We ran r²SCAN on Nb3GeC (Cmcm, orthorhombic) and found that its shortest Nb–C distance is 2.16 Å and its shortest Nb–Ge distance is 2.63 Å.

When KBaEuWO6 (F-43m, cubic) is calculated with r²SCAN, the shortest W–O distance is 1.92 Å, the shortest Eu–O distance is 2.29 Å, the shortest Ba–O distance is 2.98 Å and the shortest K–O distance is 2.98 Å.

When Cs2LiLaAt6 (Fm-3m, cubic) is calculated with r2SCAN+rVV10, the shortest Li–At distance is 3.00 Å, the shortest La–At distance is 3.21 Å and the shortest Cs–At distance is 4.39 Å.

When KCuFe2Cl8 (P-3, trigonal) is calculated with r2SCAN+U+rVV10, the shortest Fe–Cl distance is 2.21 Å, the shortest Cu–Cl distance is 2.46 Å and the shortest K–Cl distance is 3.50 Å.

When K3NdSm2O6 (C2/m, monoclinic) is calculated with r²SCAN, the shortest Sm–O distance is 2.37 Å, the shortest Nd–O distance is 2.41 Å and the shortest K–O distance is 2.80 Å.

We ran r²SCAN on Sr2CaV2O8 (R-3m, rhombohedral) and found that its shortest V–O distance is 1.67 Å, its shortest Sr–O distance is 2.35 Å and its shortest Ca–O distance is 2.52 Å.

When CsLiZnCl4 (P2_1/m, monoclinic) is calculated with r2SCAN+rVV10, the shortest Zn–Cl distance is 2.22 Å, the shortest Li–Cl distance is 2.33 Å and the shortest Cs–Cl distance is 3.35 Å.

When BaAlBi2 (Cmcm, orthorhombic) is calculated with r2SCAN+rVV10, the shortest Al–Bi distance is 2.78 Å and the shortest Ba–Bi distance is 3.64 Å.

We ran r2SCAN+U on CuMn(PO4)2 (P1, triclinic) and found that its shortest P–O distance is 1.50 Å, its shortest Mn–O distance is 1.83 Å and its shortest Cu–O distance is 1.91 Å.

We ran r²SCAN on KCoCdH6 (P312, trigonal) and found that its shortest Co–H distance is 1.54 Å, its shortest Cd–H distance is 2.04 Å and its shortest K–H distance is 2.55 Å.

We ran r2SCAN+U on HTB-FeF3 (Cmcm) and found that its shortest Fe–F distance is 1.93 Å.

We ran r²SCAN on beta-SrSi2 (I41/amd) and found that its distance between nearest silicon atoms is 2.32 Å and its shortest Sr–Si distance is 3.20 Å.

When C16H16N2OS (P-1) is calculated with r2SCAN+rVV10, the shortest H–N distance is 1.02 Å, the shortest C–H distance is 1.08 Å, the shortest C–O distance is 1.23 Å, the shortest C–N distance is 1.34 Å, the distance between nearest carbon atoms is 1.39 Å and the shortest C–S distance is 1.67 Å.

When Mg2Au4Ga (C2/m, monoclinic) is calculated with r²SCAN, the shortest Au–Ga distance is 2.59 Å and the shortest Mg–Au distance is 2.67 Å.

We ran r²SCAN on Fe5NiPt2 (Pbam) and found that its distance between nearest iron atoms is 2.58 Å, its shortest Fe–Ni distance is 2.58 Å and its shortest Fe–Pt distance is 2.61 Å.

We ran r2SCAN+U+rVV10 on Na6VI8 (Fm-3m, cubic) and found that its shortest V–I distance is 2.92 Å and its shortest Na–I distance is 3.16 Å.

When C11H13BrO (P2_1, monoclinic) is calculated with r2SCAN+rVV10, the shortest H–O distance is 0.98 Å, the shortest C–H distance is 1.08 Å, the distance between nearest carbon atoms is 1.33 Å and the shortest C–Br distance is 1.91 Å.

When Ca5In2Ga2 (Cmce, orthorhombic) is calculated with r²SCAN, the distance between nearest gallium atoms is 2.42 Å, the shortest Ca–Ga distance is 3.13 Å and the shortest Ca–In distance is 3.23 Å.

We ran r2SCAN+rVV10 on CaIn2Bi5 (I4/mmm) and found that its distance between nearest bismuth atoms is 3.39 Å, its shortest Ca–Bi distance is 3.39 Å and its shortest In–Bi distance is 3.39 Å.

We ran r²SCAN on Ba3Al2Si2 (Immm, orthorhombic) and found that its shortest Al–Si distance is 2.55 Å and its shortest Ba–Al distance is 3.51 Å.

When Sc6Pd5Au (Cmmm, orthorhombic) is calculated with r²SCAN, the shortest Sc–Pd distance is 2.82 Å and the shortest Sc–Au distance is 2.88 Å.

When K2AlH4F (P4/mmm, tetragonal) is calculated with r²SCAN, the shortest Al–H distance is 1.73 Å, the shortest Al–F distance is 1.89 Å and the shortest K–H distance is 2.81 Å.

When K2TlBSe3 (P2_1/m, monoclinic) is calculated with r2SCAN+rVV10, the shortest B–Se distance is 1.96 Å, the shortest Tl–Se distance is 3.04 Å and the shortest K–Se distance is 3.30 Å.

When Ca5Mg2Ga (Pbam, orthorhombic) is calculated with r²SCAN, the shortest Ca–Ga distance is 3.08 Å and the shortest Ca–Mg distance is 3.39 Å.

When Ba6Pt2AuN (R3) is calculated with r²SCAN, the shortest Ba–N distance is 2.79 Å, the shortest Ba–Pt distance is 3.13 Å and the shortest Ba–Au distance is 3.33 Å.

When CaYBiSe4 (P2/m) is calculated with r2SCAN+rVV10, the shortest Y–Se distance is 2.83 Å, the shortest Bi–Se distance is 2.93 Å and the shortest Ca–Se distance is 2.93 Å.

We ran r²SCAN on RbNiPu2S4 (Cmcm, orthorhombic) and found that its shortest Ni–S distance is 2.28 Å, its shortest Pu–S distance is 2.72 Å and its shortest Rb–S distance is 3.31 Å.

When RbKSiTeS2 (C2/m, monoclinic) is calculated with r2SCAN+rVV10, the shortest Si–S distance is 2.07 Å, the shortest Si–Te distance is 2.46 Å, the shortest K–S distance is 3.19 Å and the shortest Rb–S distance is 3.32 Å.

When CrIrP (Pnma) is calculated with r²SCAN, the shortest Ir–P distance is 2.28 Å and the shortest Cr–P distance is 2.54 Å.

When Ba3ScSb2O9 (P-3m1, trigonal) is calculated with r²SCAN, the shortest Sb–O distance is 2.01 Å, the shortest Sc–O distance is 2.12 Å and the shortest Ba–O distance is 2.93 Å.

We ran r²SCAN on SrAu6In2Al2 (C2/m, monoclinic) and found that its shortest Au–Al distance is 2.51 Å, its shortest Au–In distance is 2.88 Å and its shortest Sr–Au distance is 3.34 Å.

When KFe2PdI8 (P-1) is calculated with r2SCAN+U+rVV10, the shortest Fe–I distance is 2.59 Å, the shortest Pd–I distance is 2.69 Å and the shortest K–I distance is 3.46 Å.